Calculated properties

r2SCAN+rVV10 gives LiMnAs (P4/nmm) a theoretical electronic band gap of 0.00 eV.

r2SCAN+U gives Lu3Cu2FeO7 (P3m1) an elastic shear modulus of 43 GPa and a Young's modulus (Y) of 118 GPa.

DFT-r2SCAN predicts that InW2N5 (P2/m) has a net magnetization of 0.00 μB per atom.

DFT-r2SCAN predicts that Sc6Si (P-3m1) has a formation energy from the elements of -0.09 eV atom⁻¹.

r2SCAN+U predicts that Ni7Mn23O40 (P-1) has an elastic shear modulus of 56 GPa and a Young's modulus (Y) of 151 GPa.

r2SCAN+U+rVV10 gives MnSnVO6 (P42nm) a ρ_calc of 5.73 g/cc and an E_compound − E_competing phases of 55 meV/atom.

DFT-PBEsol gives fergusonite LaNbO4 (C2/c) a formation energy from the elements of -3.21 eV atom⁻¹.

DFT-r2SCAN gives NbMn4Si2 (P42/mnm) an elastic shear modulus of 77 GPa and a Young's modulus (Y) of 193 GPa.